Relaxed structures from a DFT study of Hf on Si's site near the interface of Hf0.5Zr0.5O2/SiO2 on Si(001)

They can include metastable forms and reference structures, such as a clean host or a free molecule. Learned potentials proposed many of the starting structures, and made any amorphous part.

A periodic cell (H4Hf18O130Si121Zr16), relaxed in HSE06:
289
Lattice="10.8885 0 0 0 10.8885 0 1.0861 -0.355 38.0228" pbc="T T T"
O 2.874 2.727 0.16
O 8.344 8.113 0.223
Si 4.044 3.859 0.29
Si 9.479 9.273 0.268
Si 1.611 1.733 0.427
Si 2.026 7.066 0.375
Si 4.131 9.397 0.435
Si 7.221 6.979 0.515
Si 7.525 1.808 0.584
Si 9.2 3.584 0.628
Si 0.27 8.165 1.549
Si 2.856 0.064 1.628
Si 8.509 0.029 1.72
Si 5.695 2.8 1.665
Si 3.05 5.476 1.719
Si 8.337 5.397 1.814
Si 5.662 8.209 1.761
Si 0.129 2.774 1.865
Si 4.302 1.392 2.989
Si 9.82 6.809 3.007
Si 1.562 9.544 3.009
Si 1.593 4.171 3.078
Si 4.372 6.81 3.134
Si 7.068 9.586 3.061
Si 9.814 1.303 3.2
Si 6.956 4.117 3.171
Si 5.669 0.047 4.394
Si 8.387 2.722 4.445
Si 2.967 2.758 4.388
Si 0.254 5.508 4.449
Si 2.951 8.205 4.391
Si 8.445 8.184 4.381
Si 0.296 -0.035 4.502
Si 5.682 5.485 4.545
Si 1.648 1.389 5.798
Si 7.025 1.381 5.792
Si 4.295 4.099 5.815
Si 9.775 4.107 5.781
Si 1.614 6.864 5.791
Si 7.1 6.853 5.815
Si 9.782 9.516 5.808
Si 4.328 9.558 5.769
Si 8.415 0.023 7.122
Si 0.261 2.75 7.141
Si 2.962 5.498 7.145
Si 5.71 8.214 7.146
Si 3.001 0.037 7.167
Si 5.688 2.753 7.15
Si 8.443 5.469 7.172
Si 0.26 8.182 7.174
Si 4.366 1.399 8.531
Si 9.769 1.386 8.493
Si 1.614 4.139 8.495
Si 7.056 4.102 8.514
Si 4.35 6.833 8.508
Si 9.801 6.829 8.543
Si 1.628 9.549 8.516
Si 7.085 9.57 8.507
Si 11.117 0.006 9.841
Si 3.011 2.814 9.838
Si 5.761 0.054 9.871
Si 8.409 2.736 9.879
Si 5.713 5.473 9.874
Si 11.159 5.467 9.892
Si 3.015 8.206 9.881
Si 8.432 8.205 9.879
Si 1.619 1.417 11.079
Si 9.754 4.12 11.22
Si 1.645 6.837 11.234
Si 7.068 6.844 11.229
Si 4.437 9.567 11.209
Si 7.085 1.38 11.308
Si 4.38 4.127 11.276
Si 9.768 9.561 11.276
Si 3.054 0.14 12.387
Si 11.129 2.69 12.458
Si 3.034 5.529 12.615
Si 8.421 5.51 12.604
Si 5.78 8.215 12.64
Si 11.171 8.197 12.588
Si 8.397 -0.018 12.715
Si 5.74 2.763 12.673
Si 1.613 4.055 13.748
Si 1.756 9.646 13.695
Si 9.837 1.362 13.946
Si 4.343 1.349 13.953
Si 7.087 4.159 14.035
Si 4.351 6.938 14.024
Si 9.814 6.856 13.989
Si 7.103 9.492 14.196
Si 0.627 0.197 15.115
Si 2.684 2.527 15.131
Si 11.02 5.202 15.097
Si 3.381 8.801 15.142
Si 8.784 3.012 15.225
Si 5.179 10.424 15.221
Si 5.931 5.8 15.324
O 1.626 1.383 15.632
Si 8.336 7.861 15.572
O 9.917 4.112 15.683
O 7.135 6.79 15.809
H 0.92 5.804 16.194
O 3.093 3.324 16.485
O 11.234 10.175 16.455
H 5.413 -0.058 16.636
O 8.21 2.31 16.582
O 2.6 8.659 16.601
O 5.165 5.422 16.709
O 8.975 8.057 17.099
Si 1.375 9.349 17.415
O 6.678 3.811 18.044
O 10.153 5.888 18.04
Si 7.964 2.84 18.092
Si 2.71 3.416 18.053
O 11.404 8.196 18.138
O 1.211 4.044 18.244
Si 5.419 4.809 18.174
Si 9.97 7.475 18.26
O 2.001 10.311 18.536
O 9.39 3.457 18.596
O 2.737 1.937 18.675
O 3.978 4.235 18.681
Si 10.627 4.519 18.779
O 7.472 1.636 19.021
O 5.929 5.895 19.269
Si 2.042 0.733 19.471
O 11.409 1.206 19.83
O 9.491 7.702 19.829
O 6.606 10.15 19.827
Si 7.477 0.578 20.224
O 9.063 0.238 20.433
O 10.751 4.831 20.351
O 2.811 0.379 20.826
Si 6.489 5.664 20.774
O 7.836 4.798 20.941
Si 10.341 1.01 21
O 4.028 8.151 21.268
Hf 5.742 9.144 21.267
O 6.694 7.202 21.365
Si 9.964 7.693 21.377
O 2.811 5.502 21.534
O 6.886 1.12 21.619
O 3.593 2.899 21.586
O 5.354 4.895 21.616
O 0.687 7.842 21.578
O 9.989 2.399 21.819
Zr 9.588 4.45 21.878
Si 3.886 4.407 22.009
Hf 2.552 7.338 22.163
O 10.955 0.236 22.293
O 9.346 6.487 22.333
O 9.479 8.873 22.37
Hf 3.303 1.202 22.544
O 4.757 10.446 22.614
O 7.035 9.422 22.774
O 11.33 4.848 23.21
O 2.289 9.34 23.219
Zr 7.473 7.447 23.343
O 1.67 2.089 23.386
Zr 11.179 9.36 23.402
Hf 6.606 0.562 23.534
O 4.991 1.867 23.678
O 3.752 4.483 23.69
Hf 10.415 1.681 23.857
O 6.791 5.424 23.934
O 8.384 1.696 23.953
O 9.068 4.281 24.002
O 3.222 7.119 24.114
O 5.626 7.708 24.138
Zr 4.163 9.23 24.281
Hf 1.817 3.917 24.361
O 11.386 7.686 24.596
O 10.645 -0.122 24.799
Zr 10.227 5.915 24.77
Hf 5.025 5.873 24.9
O 8.674 7.479 24.915
O 3.398 0.247 25.048
Zr 7.451 3.513 24.968
O 5.913 10.145 25.063
O 11.067 2.92 25.319
O 6.613 1.581 25.59
O 1.176 5.418 25.646
Zr 4.521 2.106 25.666
O 5.524 3.962 25.725
O 2.711 2.952 25.974
Hf 2.063 7.25 26.027
O 3.561 8.735 26.172
O 6.543 6.323 26.439
O 3.691 5.947 26.479
O 8.539 9.765 26.539
O 9.63 5.956 26.669
Zr 6.714 -0.234 26.84
O 7.87 3.719 26.895
Hf 8.191 7.575 26.911
O 1.111 9.09 26.883
Hf 10.418 10.47 26.894
O 1.356 0.757 27.015
Zr 2.913 10.467 26.986
O 9.854 1.486 27.158
O 4.65 0.81 27.328
Hf 0.873 2.691 27.269
O 6.502 8.788 27.677
Zr 6.433 4.939 27.894
O 1.873 6.886 28.098
O 9.867 7.882 28.132
O 7.185 1.136 28.28
O 10.308 3.917 28.268
Hf 8.77 2.528 28.446
O 4.872 3.633 28.388
O 2.186 3.751 28.406
Zr 3.297 5.467 28.515
O 7.93 6.147 28.639
Hf 9.87 5.843 28.841
O 5.115 6.388 28.913
O 10.509 10.313 28.938
Zr 11.634 8.491 29.037
O 2.647 9.698 28.954
Zr 5.529 1.909 29.247
O 0.847 1.868 29.456
O 7.214 3.484 29.476
Hf 5.704 8.308 29.473
O 5.307 10.432 29.673
O 3.671 1.498 29.94
O 11.027 6.91 30.185
O 9.18 1.88 30.329
Hf 2.299 2.96 30.299
O 2.878 5.063 30.433
O 7.307 8.201 30.479
Hf 3.53 10.347 30.579
Zr 10.808 0.488 30.658
O 9.489 4.66 30.835
O 4.345 8.472 30.979
O 11.703 9.354 30.954
O 5.773 2.519 31.312
Zr 7.85 3.254 31.476
O 1.914 0.853 31.681
O 1.003 3.698 31.733
Si 7.666 8.423 32.031
Si 10.527 4.503 32.053
O 3.442 3.365 32.168
O 7.041 4.952 32.19
Hf 11.117 7.863 32.224
O 2.356 7.212 32.338
O 9.131 7.871 32.278
O 9.829 0.145 32.379
O 7.427 9.973 32.398
Zr 2.468 5.188 32.541
Si 4.779 2.596 32.604
O 7.743 1.725 32.714
O 11.181 5.819 32.704
O 3.164 9.842 32.769
O 6.474 7.617 32.876
Si 8.354 0.271 33.019
O 4.224 1.112 32.975
Hf 4.021 7.961 33.037
Si 2.71 0.478 33.071
O 4.71 5.97 33.056
O 9.746 3.595 33.177
Si 6.354 5.965 33.209
O 5.398 3.307 33.934
O 11.159 8.712 34.015
O 1.904 0.793 34.4
O 2.409 5.241 34.499
O 8.213 0.087 34.639
O 7.169 5.858 34.618
Si 9.97 3.445 34.831
O 3.382 7.655 34.898
O 11.492 2.886 35.183
O 9.244 7.47 35.347
O 3.466 2.547 35.429
O 8.779 2.512 35.353
O 9.612 4.914 35.389
Si 1.941 1.954 35.54
Si 5.09 2.805 35.469
Si 2.426 6.489 35.529
Si 10.736 8.147 35.456
O 6.182 1.589 35.627
Si 8.47 6.069 35.581
Si 7.792 1.26 35.666
O 11.807 6.998 35.83
O 5.426 3.817 36.705
O 10.8 9.235 36.691
O 1.877 1.265 37.006
O 2.877 5.933 36.988
O 7.866 6.014 37.086
O 8.15 0.81 37.164
H 5.868 9.613 37.248
H 10.762 3.652 37.319
O 4.138 7.909 37.98

A periodic cell (H4Hf18O130Si121Zr16, charge -1, net moment 1 μB), relaxed in HSE06:
289
Lattice="10.8885 0 0 0 10.8885 0 1.0861 -0.355 38.0228" pbc="T T T"
O 2.871 2.715 0.187
O 8.338 8.107 0.233
Si 9.483 9.258 0.25
Si 4.048 3.841 0.288
Si 1.611 1.716 0.434
Si 2.029 7.051 0.363
Si 4.13 9.39 0.435
Si 7.22 6.964 0.502
Si 7.527 1.791 0.575
Si 9.199 3.57 0.626
Si 0.269 8.149 1.538
Si 2.854 0.051 1.635
Si 8.513 0.014 1.712
Si 5.697 2.783 1.663
Si 3.051 5.463 1.713
Si 8.332 5.384 1.81
Si 5.66 8.194 1.754
Si 0.124 2.76 1.866
Si 4.3 1.382 2.989
Si 9.815 6.798 2.999
Si 1.553 9.528 3.006
Si 1.588 4.161 3.072
Si 4.366 6.8 3.131
Si 7.065 9.575 3.051
Si 9.807 1.29 3.199
Si 6.95 4.105 3.168
Si 5.664 0.033 4.389
Si 2.959 2.748 4.383
Si 8.378 2.71 4.444
Si 0.246 5.497 4.442
Si 2.943 8.192 4.39
Si 8.438 8.173 4.373
Si 5.673 5.474 4.542
Si 0.287 10.84 4.5
Si 1.638 1.381 5.793
Si 7.013 1.371 5.79
Si 4.281 4.09 5.812
Si 9.765 4.098 5.777
Si 7.091 6.845 5.809
Si 1.601 6.852 5.788
Si 4.319 9.55 5.766
Si 9.768 9.505 5.804
Si 8.4 0.011 7.121
Si 0.249 2.741 7.137
Si 5.672 2.742 7.146
Si 2.946 5.487 7.144
Si 5.699 8.205 7.142
Si 2.989 0.03 7.163
Si 8.43 5.461 7.167
Si 0.244 8.17 7.17
Si 4.35 1.394 8.532
Si 9.754 1.377 8.485
Si 1.597 4.131 8.498
Si 7.037 4.096 8.505
Si 4.334 6.826 8.5
Si 9.783 6.82 8.543
Si 1.612 9.542 8.505
Si 7.067 9.562 8.511
Si 11.1 -0.005 9.833
Si 2.993 2.807 9.842
Si 5.739 0.046 9.876
Si 8.389 2.728 9.864
Si 5.693 5.466 9.868
Si 11.139 5.46 9.896
Si 2.998 8.202 9.868
Si 8.412 8.195 9.883
Si 1.599 1.403 11.077
Si 9.721 4.11 11.213
Si 1.631 6.84 11.226
Si 7.037 6.836 11.231
Si 4.406 9.56 11.21
Si 7.068 1.382 11.301
Si 4.359 4.129 11.278
Si 9.753 9.554 11.272
Si 3.021 0.123 12.4
Si 11.097 2.675 12.442
Si 3.016 5.542 12.616
Si 8.385 5.494 12.6
Si 5.743 8.207 12.643
Si 11.16 8.194 12.586
Si 8.38 -0.019 12.702
Si 5.722 2.765 12.669
Si 1.575 4.06 13.707
Si 1.726 9.639 13.731
Si 4.325 1.349 13.939
Si 9.819 1.349 13.944
Si 9.79 6.844 13.959
Si 7.049 4.16 14.052
Si 4.315 6.95 14.056
Si 7.076 9.498 14.172
Si 2.663 2.55 15.084
Si 10.984 5.188 15.079
Si 0.608 0.205 15.152
Si 8.749 2.988 15.214
Si 3.356 8.825 15.196
Si 5.167 10.437 15.222
Si 5.904 5.818 15.355
Si 8.326 7.878 15.522
O 1.61 1.413 15.593
O 9.885 4.092 15.664
O 7.134 6.802 15.771
H 0.899 5.792 16.161
O 3.051 3.384 16.416
O 8.167 2.245 16.544
O 11.255 10.249 16.529
H 5.427 -0.029 16.627
O 2.601 8.743 16.665
O 5.165 5.519 16.77
O 8.988 8.111 17.012
Si 1.376 9.412 17.516
O 6.537 3.703 17.925
Si 7.866 2.792 18.045
Si 2.634 3.43 17.985
O 10.119 5.933 17.971
O 1.109 4.008 18.148
Si 5.349 4.767 18.186
Si 9.93 7.522 18.225
O 11.373 8.235 18.153
O 9.248 3.522 18.506
O 2.77 1.949 18.58
O 3.863 4.281 18.625
Si 10.533 4.528 18.681
O 1.978 10.352 18.665
O 7.423 1.626 19.036
O 5.913 5.682 19.396
Si 2.128 0.823 19.537
O 9.322 7.761 19.713
O 0.641 1.395 19.878
O 6.739 10.139 19.971
O 9.211 0.359 20.324
Si 7.594 0.585 20.265
O 10.633 4.79 20.253
O 4.006 8.426 20.545
O 2.972 0.593 20.874
Si 10.444 1.111 21.018
Si 6.083 5.346 20.977
Hf 5.743 8.917 21.187
Si 9.169 7.947 21.318
O 5.161 4.073 21.408
O 7.627 5.064 21.417
O 2.989 5.559 21.444
O 7.17 1.184 21.694
O 7.582 8.068 21.708
O 5.601 6.654 21.814
O 9.988 2.447 21.879
Zr 9.659 4.522 21.895
O 1.232 7.921 21.862
Hf 3.082 7.443 21.989
O 9.809 9.189 22.04
Si 3.723 4.308 22.116
O 2.769 3.026 22.219
O 11.142 0.35 22.271
O 9.517 6.631 22.26
O 5.277 10.318 22.581
Hf 3.13 0.936 22.825
Zr 11.47 9.267 23.124
O 11.223 4.719 23.16
O 2.625 9.799 23.22
Zr 7.464 6.565 23.27
Hf 6.548 0.855 23.551
O 4.839 1.914 23.628
O 1.594 1.749 23.842
O 3.736 4.641 23.767
Hf 10.416 1.573 23.929
O 6.39 4.95 23.894
O 8.378 1.992 24.042
O 8.799 4.829 23.961
O 3.358 7.261 24.144
Hf 1.824 3.789 24.203
O 5.913 7.572 24.245
Zr 4.491 9.162 24.276
O 11.446 7.834 24.643
Zr 10.366 6.049 24.696
O 10.564 -0.213 24.755
O 8.629 7.384 24.78
O 6.342 10.157 24.87
Hf 4.946 5.901 24.986
O 3.666 0.269 25.12
Zr 7.458 3.604 25.082
O 10.957 3.042 25.291
O 1.326 5.481 25.431
O 6.535 1.665 25.569
Zr 4.497 2.174 25.759
O 2.673 3.023 25.941
O 5.51 3.981 25.987
Hf 2.133 7.31 25.985
O 3.687 8.741 26.204
O 6.647 6.214 26.401
O 3.701 5.983 26.556
O 9.738 5.988 26.603
O 8.611 9.72 26.561
Hf 8.245 7.529 26.77
Hf 10.508 10.444 26.802
Zr 6.84 10.626 26.773
O 1.425 0.775 26.922
O 1.217 9.112 26.893
O 7.923 3.718 26.993
Zr 2.992 10.45 26.982
O 9.901 1.46 27.126
Hf 0.883 2.707 27.182
O 4.664 0.887 27.399
O 6.491 8.801 27.599
Zr 6.436 4.907 27.949
O 1.842 6.864 28.078
O 9.914 7.881 28.077
O 7.24 1.11 28.229
O 10.346 3.902 28.247
O 2.189 3.757 28.384
Hf 8.832 2.49 28.451
O 4.859 3.637 28.546
Zr 3.287 5.48 28.532
O 7.985 6.129 28.603
Hf 9.917 5.853 28.764
O 5.142 6.402 28.91
O 10.571 10.31 28.906
Zr 11.652 8.487 29.01
O 2.7 9.687 28.958
Zr 5.564 1.857 29.25
Hf 5.741 8.324 29.427
O 0.882 1.844 29.455
O 7.247 3.419 29.494
O 5.348 10.434 29.69
O 3.699 1.471 29.978
O 11.017 6.908 30.175
O 9.21 1.829 30.341
Hf 2.333 2.947 30.26
O 2.855 5.076 30.444
O 7.337 8.21 30.449
Zr 10.845 0.456 30.634
Hf 3.558 10.33 30.585
O 9.514 4.597 30.841
O 11.739 9.326 30.945
O 4.394 8.455 30.97
O 5.82 2.452 31.34
Zr 7.885 3.209 31.471
O 1.937 0.806 31.695
O 1.042 3.649 31.735
Si 10.562 4.454 32.042
Si 7.688 8.402 32.007
O 3.488 3.357 32.142
O 7.067 4.91 32.189
Hf 11.132 7.825 32.183
O 2.379 7.185 32.331
O 9.146 7.841 32.27
O 9.866 0.09 32.374
O 7.45 9.945 32.41
Zr 2.488 5.156 32.529
Si 4.803 2.568 32.601
O 7.801 1.697 32.744
O 11.211 5.781 32.684
O 6.5 7.583 32.846
O 3.207 9.814 32.785
Si 8.399 0.234 33.017
O 4.23 1.104 33.017
Hf 4.05 7.929 33.006
Si 2.729 0.444 33.081
O 4.736 5.938 33.053
O 9.795 3.561 33.193
Si 6.38 5.936 33.19
O 5.411 3.287 33.939
O 11.182 8.671 33.996
O 1.919 0.755 34.414
O 2.427 5.213 34.502
O 8.255 0.052 34.647
O 7.192 5.838 34.608
Si 9.998 3.418 34.835
O 3.417 7.63 34.891
O 11.517 2.86 35.21
O 8.811 2.486 35.374
O 9.632 4.885 35.403
O 9.27 7.441 35.352
Si 10.764 8.12 35.435
Si 1.961 1.92 35.545
O 3.487 2.51 35.455
Si 5.109 2.773 35.463
Si 2.456 6.47 35.512
O 6.209 1.564 35.626
Si 8.49 6.043 35.569
Si 7.819 1.231 35.654
O 11.841 6.987 35.842
O 5.44 3.782 36.709
O 10.808 9.212 36.679
O 1.887 1.233 37.017
O 2.902 5.914 36.982
O 7.875 5.996 37.077
O 8.156 0.783 37.165
H 10.773 3.645 37.325
H 5.865 9.612 37.253
O 4.133 7.906 37.988

A periodic cell (H4Hf18O130Si121Zr16, charge -2), relaxed in HSE06:
289
Lattice="10.8885 0 0 0 10.8885 0 1.0861 -0.355 38.0228" pbc="T T T"
O 2.87 2.713 0.182
O 8.339 8.101 0.224
Si 4.048 3.837 0.301
Si 9.482 9.254 0.261
Si 1.613 1.712 0.447
Si 2.03 7.05 0.376
Si 7.221 6.962 0.514
Si 4.131 9.386 0.454
Si 7.525 1.788 0.593
Si 9.197 3.564 0.644
Si 0.268 8.145 1.549
Si 2.853 0.048 1.649
Si 8.513 0.009 1.724
Si 5.694 2.78 1.676
Si 3.05 5.46 1.725
Si 8.329 5.381 1.822
Si 5.661 8.189 1.769
Si 0.126 2.754 1.878
Si 4.297 1.38 3.004
Si 9.813 6.796 3.012
Si 1.55 9.527 3.018
Si 1.587 4.158 3.086
Si 4.364 6.798 3.145
Si 7.066 9.571 3.066
Si 9.806 1.285 3.213
Si 6.945 4.104 3.181
Si 5.663 0.031 4.398
Si 2.957 2.746 4.393
Si 8.375 2.707 4.446
Si 2.939 8.191 4.395
Si 8.438 8.169 4.384
Si 0.244 5.494 4.451
Si 0.286 10.836 4.51
Si 5.669 5.472 4.553
Si 1.637 1.378 5.802
Si 7.012 1.37 5.796
Si 4.279 4.087 5.822
Si 9.761 4.094 5.782
Si 7.089 6.843 5.818
Si 1.599 6.851 5.794
Si 4.315 9.547 5.772
Si 9.768 9.501 5.814
Si 8.398 0.009 7.118
Si 0.245 2.739 7.134
Si 5.671 2.739 7.145
Si 2.943 5.486 7.142
Si 5.696 8.204 7.141
Si 2.988 0.028 7.163
Si 8.428 5.457 7.166
Si 0.243 8.166 7.171
Si 4.347 1.392 8.531
Si 9.749 1.376 8.482
Si 1.592 4.13 8.494
Si 7.034 4.093 8.503
Si 4.33 6.826 8.498
Si 9.78 6.817 8.542
Si 1.611 9.539 8.505
Si 7.064 9.561 8.507
Si 11.096 -0.006 9.821
Si 2.989 2.806 9.83
Si 5.736 0.044 9.866
Si 8.386 2.727 9.854
Si 5.688 5.465 9.857
Si 11.135 5.457 9.887
Si 2.996 8.2 9.86
Si 8.408 8.194 9.871
Si 1.596 1.402 11.064
Si 9.718 4.108 11.204
Si 1.629 6.838 11.216
Si 7.033 6.834 11.218
Si 4.405 9.556 11.202
Si 7.065 1.381 11.29
Si 4.355 4.127 11.266
Si 9.748 9.554 11.26
Si 3.017 0.122 12.381
Si 11.094 2.672 12.425
Si 3.013 5.539 12.602
Si 8.38 5.494 12.582
Si 5.739 8.203 12.628
Si 11.155 8.194 12.569
Si 8.377 -0.021 12.687
Si 5.718 2.764 12.652
Si 1.571 4.057 13.693
Si 1.721 9.639 13.715
Si 4.319 1.349 13.922
Si 9.815 1.349 13.93
Si 9.784 6.844 13.943
Si 7.044 4.16 14.036
Si 4.31 6.949 14.043
Si 7.072 9.496 14.155
Si 0.604 0.205 15.134
Si 2.658 2.548 15.069
Si 10.977 5.186 15.059
Si 8.744 2.99 15.196
Si 3.35 8.825 15.179
Si 5.16 10.436 15.202
Si 5.901 5.818 15.341
Si 8.321 7.878 15.505
O 1.606 1.411 15.587
O 9.879 4.093 15.656
O 7.129 6.803 15.765
H 0.889 5.789 16.145
O 3.049 3.375 16.41
O 8.162 2.25 16.533
O 11.249 10.251 16.517
H 5.421 -0.033 16.607
O 2.593 8.742 16.653
O 5.168 5.517 16.763
O 8.982 8.111 17.002
Si 1.371 9.415 17.5
O 6.529 3.696 17.929
Si 7.863 2.79 18.033
Si 2.631 3.43 17.975
O 10.119 5.938 17.968
O 1.105 4.008 18.141
Si 5.346 4.767 18.179
Si 9.924 7.527 18.215
O 11.364 8.245 18.15
O 9.243 3.525 18.498
O 2.765 1.955 18.587
O 3.857 4.285 18.617
Si 10.53 4.529 18.671
O 1.975 10.356 18.651
O 7.429 1.619 19.023
O 5.91 5.678 19.394
Si 2.119 0.821 19.531
O 9.313 7.763 19.706
O 0.63 1.388 19.873
O 6.719 10.155 20.006
O 10.63 4.786 20.246
O 9.199 0.36 20.336
Si 7.582 0.597 20.271
O 4.005 8.413 20.528
O 2.956 0.589 20.873
Si 10.437 1.11 21.018
Si 6.085 5.34 20.973
Hf 5.716 8.914 21.217
Si 9.161 7.95 21.311
O 5.165 4.066 21.409
O 7.63 5.057 21.414
O 2.998 5.56 21.452
O 7.169 1.226 21.692
O 7.577 8.07 21.709
O 5.607 6.643 21.821
O 9.991 2.451 21.879
Zr 9.661 4.525 21.889
O 1.235 7.924 21.866
Hf 3.092 7.451 21.994
O 9.809 9.186 22.035
Si 3.73 4.308 22.12
O 2.776 3.026 22.221
O 11.132 0.349 22.272
O 9.514 6.632 22.252
O 5.239 10.382 22.573
Hf 3.152 0.926 22.821
Zr 11.472 9.267 23.12
O 11.226 4.719 23.159
O 2.618 9.807 23.233
Zr 7.464 6.566 23.266
Hf 6.541 0.875 23.543
O 4.838 1.944 23.645
O 1.6 1.745 23.838
O 3.742 4.639 23.773
Hf 10.422 1.574 23.925
O 6.394 4.95 23.9
O 8.384 2.002 24.047
O 8.803 4.832 23.962
O 3.366 7.261 24.149
Hf 1.829 3.784 24.197
O 5.925 7.571 24.25
Zr 4.503 9.173 24.272
O 11.447 7.834 24.644
Zr 10.372 6.049 24.693
O 10.563 -0.209 24.76
O 8.635 7.384 24.781
O 6.375 10.16 24.841
Hf 4.949 5.908 24.986
O 3.681 0.277 25.127
Zr 7.466 3.608 25.084
O 10.962 3.042 25.291
O 1.33 5.48 25.43
O 6.538 1.668 25.573
Zr 4.499 2.184 25.765
O 2.673 3.026 25.944
O 5.518 3.988 25.998
Hf 2.137 7.311 25.98
O 3.684 8.736 26.207
O 6.651 6.22 26.408
O 3.705 5.982 26.559
O 9.74 5.987 26.603
O 8.614 9.72 26.566
Hf 8.249 7.53 26.767
Hf 10.512 10.444 26.801
Zr 6.841 10.632 26.755
O 1.431 0.775 26.926
O 1.219 9.113 26.895
O 7.929 3.72 26.998
Zr 3.001 10.448 26.977
O 9.908 1.461 27.129
Hf 0.888 2.708 27.178
O 4.671 0.888 27.405
O 6.486 8.812 27.596
Zr 6.439 4.908 27.949
O 1.844 6.864 28.08
O 9.92 7.882 28.075
O 7.246 1.107 28.225
O 10.35 3.902 28.249
O 2.191 3.759 28.386
Hf 8.835 2.489 28.452
Zr 3.29 5.483 28.532
O 4.862 3.637 28.552
O 7.991 6.127 28.607
Hf 9.923 5.854 28.76
O 5.144 6.406 28.912
O 10.574 10.31 28.91
Zr 11.657 8.488 29.01
O 2.708 9.687 28.959
Zr 5.569 1.852 29.25
Hf 5.741 8.331 29.424
O 0.886 1.845 29.464
O 7.25 3.415 29.496
O 5.351 10.441 29.702
O 3.701 1.473 29.98
O 11.019 6.909 30.176
O 9.212 1.827 30.342
Hf 2.338 2.95 30.262
O 2.858 5.078 30.447
O 7.337 8.216 30.448
Zr 10.849 0.456 30.637
Hf 3.558 10.333 30.589
O 9.518 4.592 30.847
O 11.746 9.326 30.948
O 4.395 8.457 30.971
O 5.823 2.452 31.345
Zr 7.889 3.208 31.473
O 1.942 0.803 31.701
O 1.047 3.648 31.741
Si 10.566 4.452 32.049
Si 7.691 8.404 32.006
O 3.493 3.358 32.145
O 7.071 4.909 32.192
Hf 11.136 7.826 32.186
O 2.383 7.186 32.333
O 9.149 7.841 32.265
O 9.87 0.09 32.379
O 7.455 9.945 32.414
Zr 2.492 5.155 32.534
Si 4.808 2.57 32.607
O 7.805 1.696 32.745
O 11.215 5.78 32.686
O 6.505 7.582 32.846
O 3.213 9.814 32.793
Si 8.404 0.234 33.024
O 4.234 1.105 33.021
Hf 4.053 7.929 33.008
Si 2.734 0.444 33.087
O 4.741 5.939 33.055
O 9.801 3.56 33.201
Si 6.385 5.935 33.194
O 5.414 3.288 33.946
O 11.179 8.671 33.998
O 1.923 0.754 34.42
O 2.435 5.215 34.505
O 7.196 5.838 34.611
O 8.257 0.053 34.652
Si 10.002 3.417 34.845
O 3.421 7.63 34.891
O 11.522 2.858 35.215
O 8.813 2.484 35.376
O 9.633 4.884 35.408
O 9.271 7.44 35.351
Si 10.764 8.12 35.441
O 3.489 2.509 35.455
Si 5.112 2.774 35.472
Si 2.461 6.471 35.519
O 6.212 1.562 35.627
Si 1.964 1.917 35.555
Si 8.491 6.042 35.579
Si 7.822 1.23 35.665
O 11.842 6.984 35.834
O 5.442 3.78 36.717
O 10.811 9.208 36.684
O 1.891 1.229 37.024
O 2.903 5.919 36.988
O 7.875 5.996 37.083
O 8.159 0.785 37.174
H 10.763 3.634 37.338
H 5.866 9.608 37.27
O 4.135 7.903 37.993
